Computed values

According to PBEsol, RuCuAl$_2$ (space group Fm$\bar{3}$m) has an incompressibility of 175 GPa.
According to r2SCAN, Sn3PbSi2 (space group Imm2) (+2.4% biaxial strain in the (100) plane) has a volume of 32 Å3/atom.
According to PBEsol, MgAg$_3$ (space group Pmmm) has a minimum optical phonon frequency ω$_{min}$ at the Γ point (imaginary modes negative) of 85.81 1/cm, an electron-phonon interaction constant lambda of 0.187 and a mean free path of electrons at room temperature of 29.07 nm.
At the HISS+SOC level, fluorite-type SrCl$_2$ (uniaxial [110] strain of -1.6%) shows a computed smallest valence-to-conduction band gap at the same k-point of 7.434 eV. As measured, unstrained SrCl2 (Fm-3m) has a band gap of 7.5 eV.
At the LDA level, BaSrSi (space group F$\bar{4}$3m) shows a G$_H$ of 12.04 GPa, a Hill-averaged Young's modulus of 31.36 GPa, an elastic modulus C$_{11}$ of 52.82 GPa, an elastic modulus C$_{12}$ of 13.33 GPa, an elastic modulus C$_{44}$ of 8.54 GPa and a Poisson's ratio (Hill) of 0.303.
According to HSE06, Lu$_2$SiS (space group R$\bar{3}$m) has an elastic modulus C$_{13}$ of 46.25 GPa, an elastic modulus C$_{33}$ of 138.0 GPa, an elastic modulus C$_{44}$ of 66.91 GPa, a Poisson's ratio (Hill) of 0.228, a longitudinal sound velocity v$_l$ (polycrystalline) of 4.202 km s⁻¹ and an isotropic aggregate V$_S$ of 2.495 km s⁻¹.
At the HSE06 level, ScCo$_2$BSi (space group I4mm) shows a minimum optical phonon frequency ω$_{min}$ at the Γ point (imaginary modes negative) of 221.6 1/cm.
According to SG4, Ba$_2$HfS$_2$Se$_2$ (space group I4/mmm) (biaxial ε$_∥$ = -1.2%, (001) plane) has a minimum optical phonon frequency ω$_{min}$ at the Γ point (imaginary modes negative) of 43.17 1/cm.
According to PBEsol, Na2SnGeCl6 (space group R3) has an ε(0) of 11.
At the mBEEF level, Ti$_3$PbB (space group Pm$\bar{3}$m) (at the lattice parameters of Ti$_3$GaB) shows a density of states N(E) averaged over approximately E$_F$ ± 0.2 eV of 0.654 states/eV per atom and a largest on-site spin moment of 0.001 μ_B.
At the HSE06 level, LaAlPAs (space group Cm) shows a formation enthalpy of -1.0 eV per atom.
At the PBEsol level, ZrZnAl$_2$ (space group P4/mmm) (at the lattice parameters of ZrAuAl$_2$) shows a minimum optical phonon frequency ω$_{min}$ at the Γ point (imaginary modes negative) of 135.2 1/cm.